formula  space group  case  theory  remark  surface energy γ [J/m²]  measured
SnGeSSe (11-20)  R3m  d_slab = 4.0 Å  PET-MAD-S 1.6 (machine-learned potential)  -  0.21  -
TiTaC (110)  Imma  d_slab = 4.3 Å  r2SCAN meta-GGA  doubtful: it includes the strain energy of another functional's geometry  2.14  -
Al4PAsSb2  Cm  (010) surface, 6.2 Å film  r2SCAN meta-GGA  -  0.73  -
Ti2PdZn  P4/mmm  (110) surface, 6.8 Å film  rev-vdW-DF2  doubtful: it includes the strain energy of another functional's geometry  1.87  -
theta-Al2O3  C2/m  (110) surface, 11.4 Å film  DFT (PBE)  -  1.86  Al2O3 (phase not stated): mean surface energy 0.905 J/m² (polycrystal)
Mg2SnSiN4 (100)  I-4  d_slab = 9.4 Å  optB88-vdW  doubtful: it includes the strain energy of another functional's geometry  2.95  -
orthorhombic TaNi3 (001)  -  d_slab = 9.0 Å  EAM (force field)  -  2.72  -
stishovite (SiO2)  P42/mnm  (001) surface, 8.1 Å film  r2SCAN meta-GGA  -  2.81  SiO2 (phase not stated): mean surface energy 0.287 J/m² (surface free energy in vacuo)